{"formula": "ScAl4N5", "sg": "I-4m2, #119", "xc": "RPA@r2SCAN", "formation energy [eV per atom]": -1.55}
{"formula": "SiGe", "sg": "P4322, #95", "case": "uniaxial strain ∥ [001]: +1.2%", "xc": "PET-OMAD-S (machine-learned potential)", "energy relative to the unstrained cell [meV/atom]": 0.870, "uniaxial stress, positive in tension [GPa]": 1.086}
{"formula": "Ti6In2C", "sg": "P4/mmm, #123", "xc": "DFT-PBEsol", "volume [Å³ per atom]": 15.9}
{"formula": "orthorhombic lanthanum tantalate", "case": "(100)-plane biaxial strain: -1.5%", "xc": "DFT-r2SCAN", "energy relative to the unstrained cell [meV/atom]": 4.388, "mean in-plane stress, positive in tension [GPa]": -3.484}
{"formula": "GaAlN2", "sg": "C2/m", "xc": "DFT (LDA)", "formation energy [eV per atom]": -1.02}
{"formula": "Zn2Cu", "sg": "P4/nmm, #129", "case": "(001)-plane biaxial strain: -1.2%", "xc": "DFT-r2SCAN", "strain normal to the (001) plane [%]": 1.970}
{"formula": "RbCsMgBrCl3", "sg": "I4mm, #107", "xc": "vdW-DF2", "remark": "doubtful", "hole mass (harmonic mean over directions) [m_e]": 3.040}
{"formula": "LaNiBi", "sg": "F-43m", "case": "+3.6% shear strain between [001] and [110]", "xc": "DFT-PBEsol", "lowest optical phonon at the zone centre (negative if imaginary) [cm⁻¹]": 108.8}
{"formula": "Be2Cd2S3Se", "sg": "P3m1, #156", "xc": "PET-OMat-S (machine-learned potential)", "shear modulus (Hill average) [GPa]": 25.27, "Young's modulus (Hill average) [GPa]": 66.49, "elastic constant C11 [GPa]": 81.03, "elastic constant C12 [GPa]": 42.19, "elastic constant C13 [GPa]": 39.51, "elastic constant C33 [GPa]": 154.8}
{"formula": "MnAl5", "sg": "P-62m", "case": "+0.5% biaxial strain in the (0001) plane", "xc": "DFT-PBEsol", "energy relative to the unstrained cell [meV/atom]": 0.617, "mean in-plane stress, positive in tension [GPa]": 1.373}
{"formula": "TaWMo2S8", "sg": "P3m1, #156", "case": "(0001)-plane biaxial strain: +0.5%", "xc": "LAK", "density of states within about 0.4 eV of the Fermi level [states/eV per atom]": 0.174}
{"formula": "CuAgS4O10", "sg": "P-1, #2", "xc": "PBEsol+DMFT", "largest lasting moment of a d shell in the paramagnet [μB]": 0.540, "largest instantaneous moment of a d shell [μB]": 0.895}